Simulation summary

Formula	Symmetry	Theory	Total magnetic moment per atom [μB/atom]
BeFe₂Ti	Fm3̄m	DFT (r2SCAN)	0.49